{"formula": "bare Ru(0001) vs. a-SiO2 (4.1 OH/nm²)", "case": "initial uptake of tricarbonyl(trimethylenemethane)ruthenium after the inhibitor iodoethane (100 Pa; a layer with a one-molecule gap in each cell wherever it stays), partial pressure of the precursor: 10 Pa", "xc": "transition-state theory on rev-vdW-DF2//r2SCAN+rVV10 (no better than guessing on published processes)", "remark": "this method missed its lab check on sticking probabilities; first steps on ideal surfaces, not a film's selectivity; one patch of a glass that a learned potential made; the limits are for a further step that takes 1 s or no time; the reference surface relaxed to a lower form; the slab has a lower form; this approach missed its lab check on selectivity; uptake on Ru(0001) may be too high", "minimum log10 ratio of the uptake rate on Ru(0001) to that on SiO2 at 250 °C": 7.9, "minimum log10 ratio of the uptake rate on Ru(0001) to that on SiO2 at 350 °C": 7.5, "orders of magnitude by which uptake on Ru(0001) is faster than on SiO2 at 250 °C, upper limit": 10.3, "orders of magnitude by which uptake on Ru(0001) is faster than on SiO2 at 350 °C, upper limit": 11.6}
{"formula": "4H-SiC", "case": "Ni incorporated on the Si sublattice, at a hexagonal (h) Si lattice site, total spin moment 3 μB in the -1 charge state and 2 μB in the -2 charge state", "xc": "HSE06 hybrid DFT", "(-1/-2) level relative to the valence band maximum [eV]": 2.27, "(-1/-2) level's depth below the conduction band minimum [eV]": 0.87}
{"formula": "wurtzite Ga0.75Sc0.25N with Lu on 4.17% of the cation sites", "case": "stress-free, one quasi-random Ga34Sc12Lu2N48 cell", "xc": "r2SCAN meta-GGA", "remark": "not checked against measurements", "open-circuit LA velocity along c, vL^D [km/s]": 6.99}
{"formula": "reaction GaCl2I⁺(g) → GaClI⁺(g) + Cl(g)", "xc": "ωB97M-V//ωB97X-D3(BJ)", "remark": "not checked against measurements", "fragmentation energy at 0 K [eV]": 1.96}